Computed values

compound & system & method & remark & result \\
\hline
hydroxylated α-Al$_2$O$_3$(0001), with 15.3 bridging OH per nm² & reaction O-H* + GeBr4 → O-GeBr3* + HBr (first ligand exchange), 1.37 nm² cell & r2SCAN+rVV10 & - & zero-point correction to the adsorption energy before reaction 0.01 eV; zero-point correction to the reaction energy (from the separated reactants to the separated products) -0.15 eV \\
otherwise H-covered GaN(0001) & reaction N2H4(g) + Cl* → N2H3* + HCl(g) (exchange with a surface group; the molecule's H atom bonds to the surface group's Cl atom, and the rest of the molecule stays on the surface) at a surface Ga atom, H on three top atoms in four, a neighbouring Ga bears H, 1.05 nm² cell & r2SCAN+rVV10 & - & zero-point correction to the adsorption energy before reaction 0.12 eV; zero-point correction to the reaction energy (from the separated reactants to the separated products) -0.08 eV \\
clean (110)-oriented GaSb surface & reaction CCl4(g) → CCl3* + Cl* (dissociative adsorption; CCl3 goes to the Sb atom and Cl to the Ga atom) at two bonded surface atoms (bare Ga and bare Sb), 1.58 nm² cell & r2SCAN+rVV10 & - & zero-point correction to the adsorption energy before reaction 0.01 eV; zero-point correction to the reaction energy (from the separated reactants to the product) 0.00 eV \\
unpassivated hexagonal La$_2$O$_3$(0001) & etch step SF4(g) → F (on 3 La) + SF3 (on 2 La and 1 O), with the surface's La-O formed (SF4 breaking its S-F bond), 1.20 nm² cell & r2SCAN+rVV10 & the adsorbed state is a chemically bound adduct; the path starts from an adduct & zero-point correction to the adsorption energy before reaction 0.01 eV \\
(111)-oriented silicon in which every top surface atom carries one H atom & etch step (*Si)SiBr3 + HBr(g) → *SiH + SiBr4(g) (HBr breaking the last Si-Si back bond), 1.15 nm² cell & r2SCAN+rVV10 & - & zero-point correction to the adsorption energy before reaction 0.02 eV; zero-point correction to the reaction energy (from the separated reactants to the separated products) 0.06 eV \\
(110) face of molybdenum with 0.5 monolayer of atomic oxygen in a (2×1) superstructure on threefold-coordinated hollow sites & reaction InMe3 → InMe2* + Me* (dissociative adsorption), 1.12 nm² cell & r2SCAN+rVV10 & - & zero-point correction to the adsorption energy before reaction 0.01 eV; zero-point correction to the reaction energy (from the separated reactants to the product) 0.07 eV \\